Crystal; Space group; System; Functional; Remark; Lowest optical phonon at the zone centre (negative if imaginary) [cm⁻¹]
BiHf₄In; Cmmm; -; PET-MAD-S 1.6 (machine-learned potential); -; 45.26
C₁₈H₁₅IF₃NO; P1; -; rVV10; doubtful: the cell isn't fully relaxed; 38.01
S; I4/mmm; at 1 GPa; optPBE-vdW; -; 187.4
Zr2Pt6B; Fm-3m; -; optB88-vdW; -; 29.60
AgH₄NTe₄W; I4̄; -; PET-OMAD-S+D3(BJ) (machine-learned potential); -; -185.9
BrCuEuS; P4/nmm; -; SevenNet-l3i5 (machine-learned potential); -; -94.38
Co₄CuTi₃; R3̄m; -; EAM (force field); -; 95.80
Ag₆MgTa; P4/mmm; -; GGA-PBEsol; -; 76.74
Co2NiPt2; R3m; -; EAM (force field); -; 118.1
Co₃Mn₅Nb₃Zn; P3m1; -; GGA-PBEsol; -; 107.0
Ag₂SmZn; C2/c; -; PET-OMat-S (machine-learned potential); -; 35.28
Hg₃PbSTe₃; Pmm2; -; GGA-PBEsol; -; 12.30